{"compound": "IrGa4Al intermetallic", "space_group": "I4/mcm", "system": "-1.2% biaxial strain in the (001) plane", "method": "HSE06 hybrid DFT", "volume [Å³/atom]": 16.4}